Simulation summary

a-HfO2 with an OH site density of 6.7 sites/nm², reaction Hf(NMe2)4 → HfC8H24N4(H)* (in which the surface's O-H bond parts, with what it took from the surface in brackets; Hf(NMe2)4 = tetrakis(dimethylamido)hafnium) at a full inhibitor layer of butanoic acid (bound by nPrCOOH + OH* → C4H7O2* + H2O; 5.0 per nm²), less one molecule per cell,, 1.19 nm² slab cell, gas phase at 10 Pa
functional: transition-state theory on ωB97M-V//r2SCAN+rVV10
remark: not checked against measurements; a product has no bond to the surface, and might desorb; one patch of a glass that a learned potential made; the product can fall back, so it assumes a further step that takes 1 s; with estimated vibrations
log10 of the site-normalized net reaction rate in s⁻¹ at 150 °C, with competing channels neglected: -20.6
log10 of the site-normalized net reaction rate in s⁻¹ at 250 °C, with competing channels neglected: -20.7
log10 of the site-normalized net reaction rate in s⁻¹ at 350 °C, with competing channels neglected: -20.7